Computed values

compound & symmetry & system & theory & remark & resistivity at 300 K [μΩ cm] \\
\hline
Ti4CP2N & P-3m1 & - & r2SCAN & - & 28.2 \\
Pd$_2$AuZn$_6$ & P$\bar{6}$2m, hexagonal & - & PBEsol & - & 10.1 \\
LiAgCu & Imm2, orthorhombic & - & r2SCAN & - & 5.0 \\
W$_3$NbSi$_8$ & P4/mmm, tetragonal & - & PBEsol & - & 19.3 \\
Cd$_5$Ag & P$\bar{6}$m2, hexagonal & lattice parameters set to Au$_5$Ag values & PBEsol & - & 4.1 \\
ScHf$_5$ & P$\bar{6}$2m, hexagonal & - & r2SCAN & - & 37.5 \\
ZrMo2N3 & R32 & - & r2SCAN & - & 63.0 \\
LaRuBN & P4/nmm, tetragonal & - & r2SCAN & doubtful & 36.2 \\
TiP4 & C2/m & - & r2SCAN & - & 31.3 \\
Ir3InAl2 & P4/mmm & - & PBEsol & - & 5.2 \\
ordered MgHf$_{0.5}$Zr$_{0.5}$Rh$_2$ & P4/mmm, tetragonal & - & r2SCAN & - & 12.1 \\
Sc$_3$Sb$_2$Se & P$\bar{3}$m1, trigonal & - & PBEsol & - & 31.1 \\
HfZr$_2$ & P$\bar{6}$m2, hexagonal & - & PBEsol & - & 43.2 \\
YTa2Ru3 & P4/mmm & - & PBEsol & - & 44.3 \\
CaRh$_2$Zn$_2$B & P4/mmm, tetragonal & - & PBEsol & - & 22.6 \\
Hf$_2$V$_3$NbN$_6$ & P$\bar{6}$m2, hexagonal & - & r2SCAN & - & 45.0 \\
TiMo3B4 & Pmm2 & on the lattice of TiNb3B4 & r2SCAN & - & 28.0 \\
ZrVSi & P4/nmm, tetragonal & - & PBEsol & - & 20.4 \\
HfNb$_2$Mo$_5$ & I4/mmm, tetragonal & - & r2SCAN & - & 5.8 \\
NbTa$_2$Mo$_5$ & I4/mmm, tetragonal & - & PBEsol & - & 4.4 \\
Ta$_2$NbCN$_2$ & Ama2, orthorhombic & - & r2SCAN & - & 27.4 \\
SrPtP & P6$_3$/mmc, hexagonal & - & PBEsol & doubtful & 36.7 \\
V5RhAl2 & P-4m2 & - & r2SCAN & doubtful & 97.0 \\
Hf$_2$AlC & R$\bar{3}$m, rhombohedral & - & PBEsol & - & 16.1 \\
AlAgCu$_2$ & P4mm, tetragonal & - & r2SCAN & - & 5.4 \\
InGeTe2 & R-3m & +1.5% biaxial strain in the (0001) plane & PBEsol & - & 40.2 \\
SrSnP & P4/nmm, tetragonal & - & PBEsol & - & 35.6 \\
Sr2PdGa3 & Pmm2 & - & PBEsol & doubtful: it relaxed to a cell whose proportions differ from the given one's by over 8% & 35.0 \\
CaLuGaSi & Amm2, orthorhombic & - & PBEsol & - & 46.4 \\
MoNi2 & Fd-3m & - & PBEsol & - & 47.8 \\
Rh$_2$CuSi & Fm$\bar{3}$m, cubic & - & r2SCAN & - & 5.5 \\
Ti$_3$TaSi$_2$ & Cmmm, orthorhombic & - & PBEsol & - & 49.5 \\